Calculated properties

Within DFT (r2SCAN), Al2Ca3N4 (space group No. 15) is found to have a mean phonon frequency (Ca) of 216 cm-1, a mean phonon frequency (Al) of 430 cm-1 and a mean phonon frequency (N) of 477 cm-1.